When trigonal Na₂Ta₂Se₃S (P3m1) is calculated with HSE06 hybrid DFT, the average volume per atom is 19.3 A^3/atom.